DFT results

IrSi in Pnma, free-standing 3.14 nm thick (001) film, 40 atomic layers, both faces Si-terminated and cut 0.89 Å above the next Ir layer, 300 K, current along [010]
functional: PBEsol on rescaled r2SCAN geometries
remark: not checked against measurements
ballistic Landauer conductance per unit width at μ − E$_{F}$ = -0.2 eV: 22.4 G₀/nm
ballistic Landauer conductance per unit width at μ − E$_{F}$ = -0.1 eV: 25.9 G₀/nm
ballistic Landauer conductance per unit width at μ − E$_{F}$ = +0.1 eV: 26.2 G₀/nm
ballistic Landauer conductance per unit width at μ − E$_{F}$ = +0.2 eV: 25.1 G₀/nm

otherwise H-covered Si(110), reaction CH3* + H* → CH4(g) (recombinative desorption) at two top atoms that face each other across a trough (Si-CH3 and Ge-H), 1.25 nm² cell
functional: HSE06-D3(BJ)//r2SCAN+rVV10
remark: r2SCAN+rVV10 missed its lab check on barriers
forward energy barrier from the beginning of the minimum-energy path: 2.65 eV
E(TS) − E(adsorbed products): 0.98 eV

Ta in Im$\bar{3}$m, substitutional Ar (Ta site) at the 1/2⟨111⟩ dislocation of edge character, b = 1/2⟨111⟩, ξ ∥ ⟨112⟩, (110) glide plane, defect repeated periodically every 8.0 Å along the line
functional: DFT (PBEsol)
remark: the same calculation in r2SCAN missed its lab check
binding energy to the dislocation (positive = attractive): 1.13 eV

NiSi$_{2}$ in Fm$\bar{3}$m, (Ti$_{i}$ + V$_{Ni}$) complex, in a hole beside the vacant site
functional: RPBE + defect scattering theory
remark: not checked against measurements; the real crystal may never be dilute in its defects
dρ_0/dc (c → 0): 19.5 μΩ cm per at.%

O vacancy near the o-Hf$_{0.5}$Zr$_{0.5}$O$_{2}$(100)/a-Al$_{2}$O$_{3}$ interface, 2.9 Å from interface 2 in a-Al$_{2}$O$_{3}$, coordinated by 3 Al
functional: DFT (r2SCAN)
remark: one site in one model; a metastable level in HSE06; the same calculation in HSE06 missed its lab check
defect charge transition energy (+1/0) above the valence band edge of orthorhombic Hf$_{0.5}$Zr$_{0.5}$O$_{2}$: 3.28 eV

amorphous phase of InGaZnO$_{4}$ (3 K/ps quench), In atom (with a share of the trapped electrons; neighbours O at 2.19, 2.19, 2.37 and 2.38 Å; nearest metal Ga at 2.64 Å; 4.89 Å from the defect) at an O vacancy holding one H (charge -1; as H on metal; the missing O was bonded to 1 In, 1 Ga and 1 Zn; nearest metals Zn at 1.7 Å, In at 2.0 Å, Ga at 2.6 Å, Ga at 3.4 Å and Ga at 3.6 Å)
functional: LAK ΔSCF on r2SCAN geometries
remark: not checked against measurements; a learned potential made the glass; metals trap two of the electrons, and in HSE06 such forms are almost never as stable as charge +1; without the cell's charged background, about 0.2 eV higher per unit of positive charge
XPS chemical shift ΔE$_{b}$ of the In 3d level relative to its mean in the defect-free film: -0.24 eV

gas-phase reaction ZrClI$_{3}$ + HI → ZrI$_{4}$ + HCl
functional: ωB97X-D3(BJ)
bond length r(Zr–Cl) (reactant 1, reacting bond): 2.31 Å
Mayer bond order (MBO) of the reactive Zr–Cl bond in the first reactant: 1.15
Hirshfeld stockholder charge of the first reactant's zirconium atom: 0.41 e
H–I bond length (reacting bond, second reactant): 1.61 Å
H-I Mayer BO (reacting bond, reactant 2): 0.99

amorphous SiO$_{2}$ surface with 4.1 OH groups per nm², band of the symmetric C-H stretch of CH3 bonded to O (the lower in wavenumber of 2 such; one mode per cell) at the reacting site after the step O-H* + O-Hf(OMe)3* → (O)2Hf(OMe)2* + MeOH (earlier: Hf(OMe)4 monomer binds at O-H and loses OMe as MeOH), lateral cell size 1.5 nm²
functional: rev-vdW-DF2
remark: not checked against measurements; one small patch, and a learned potential made the glass; the product may have lower forms
out-of-plane IR intensity per cell: 1.3 km/mol

α-quartz GeO2 in P3121, F on O's site next to Si on Ge's site, charge +1, C1 symmetry
functional: PBEsol at r2SCAN's lattice
F-Si bond distance at the defect site: 1.595 Å

Si-rich a-SiN:H with 13 at.% H (Si$_{52}$N$_{56}$H$_{16}$ model), one NH3 molecule, at one supercell's bottleneck, with a closest H–N contact of 1.57 Å and its centre 1.74 Å from the nearest atom of the empty host
functional: r2SCAN+rVV10
remark: not checked against measurements; the glass is a bond-switching model; for the intact gas, which may also react with the glass; the gas reacts beyond the saddle; a lower path may be missing
overall permeation barrier along the optimal minimum-energy path (MEP) through the glass, referenced to the isolated gas species: 4.38 eV
E$_{TS}$ − E$_{min}$ for diffusion (TS: highest point of the easiest path through the glass, min: lowest-energy site): 4.96 eV
zero-point energy correction to the permeation barrier: 0.15 eV

otherwise bare NiSi(010) slab (Pnma, with b the smallest lattice parameter) carrying 3.5 O adatoms per nm², lateral cell area of 1.13 nm²
functional: r2SCAN+rVV10
remark: a rebuilt layer, which a real surface needn't reach; the starting surface has a lower form
back bonds broken per computational cell: 4

a Ge dangling bond (backed by two Si and one Ge) near the interface of SiO2 on relaxed Si0.5Ge0.5(001), 0.5 Å into the Si0.5Ge0.5 from interface 2, total charge 0, reaction: Ge-H + HF → Ge-F + H2
functional: hybrid DFT (HSE06)
remark: one path at one site in one model; not checked against measurements
IS energy vs. isolated neutral passivated site + HF(g): 0.18 eV
energy at the top of the reaction barrier, taking the isolated uncharged passivated site plus HF in vacuum as zero: 1.72 eV
ΔE$_{rxn}$ (separated reactants → separated products): -0.09 eV

wz-Al$_{0.75}$Sc$_{0.25}$N:Zn,Hf with 2.08% Zn and 2.08% Hf as percentages of all cation sites, no applied stress, one quasirandom Al$_{34}$Sc$_{12}$HfZnN$_{48}$ supercell, lowest-energy route found for polarity inversion of 48 f.u., path unconstrained
functional: HSE06 on r2SCAN+rVV10 geometries
remark: not checked against measurements
transition-state energy for polarization switching, relative to the initial polar state: 66.7 meV per formula unit

parallel-plate capacitor of wurtzite-type Al$_{0.67}$Sc$_{0.33}$N(0001) with both Mo(110) plates grounded, 8 cation planes thick, ordered alloy with zigzag chains of the rarer cation, bcc Mo strained to fit the film, abrupt single-domain model, with 1/3 N removed for each outermost cation at its top interface, polarized away from the top interface
functional: PBEsol on r2SCAN+rVV10 geometries
remark: not checked against measurements
out-of-plane E-field in the film (negative if depolarizing): 3.3 MV/cm

aminated monoclinic HfO2(001), with 3.8 bridging NH2 and 3.8 bridging OH per nm², after adding 3.8 HF per nm², one impact of a neutral 25 eV Ar atom, perpendicular impact on a slab at 0 K, lateral offsets of 0.12 Å from F lying 0.3 Å above the uppermost host atom and 1.94 Å from Hf lying 0.8 Å below it, depth positive below that atom
functional: r2SCAN molecular dynamics
remark: one trajectory, not a mean
nearest-neighbor distance d$_{NN}$ of the projectile at 70 fs: 2.30 Å
nearest-neighbor distance d$_{NN}$ of the projectile at 110.5 fs: 2.60 Å
nearest-neighbor distance d$_{NN}$ of the projectile at 160 fs: 2.46 Å
nearest-neighbor distance d$_{NN}$ of the projectile at 184 fs: 2.71 Å
nearest-neighbor distance d$_{NN}$ of the projectile at 206.5 fs: 2.89 Å
nearest-neighbor distance d$_{NN}$ of the projectile at 251.5 fs: 3.22 Å

Zn$_{7}$MgSe$_{8}$ in F$\bar{4}$3m, Cd$_{Zn}$ defect, at the 4b lattice site of an ordered alloy, with 4 selenium neighbours averaging 2.47 Å from the site, atoms exchanged with the pure elemental phases
functional: hybrid DFT (HSE06)
remark: not checked against measurements
formation energy for E$_{F}$ in the middle of the band gap: 0.37 eV
most stable charge state with the Fermi level at midgap: 0.00 e
formation energy in the 0 charge state with the Fermi level at the valence band maximum: 0.37 eV